DFT results

SevenNet-l3i5 (machine-learned potential) gives Os2P2NCl (space group Pc) (-0.75% uniaxial strain along [010]) an elastic strain energy of 0.378 meV/atom and a uniaxial tensile stress (negative in compression) of -1.134 GPa.
AM05 predicts that CsH2PO4 (space group P21/m) (-4.5% uniaxial strain along [001]) has a calculated minimum direct band gap of 5.607 eV.